Simulation summary

Calculations on ZrSn3S8 in R-3m (+1.6% uniaxial strain along [0001], other dimensions held) with WC yield a mean electron mass of 0.54 electron masses.
Calculations on Pb₂SSe in R-3m with PW91 (remark: doubtful: it includes the strain energy of another functional's geometry) yield an energy of formation of -0.7 eV per atom.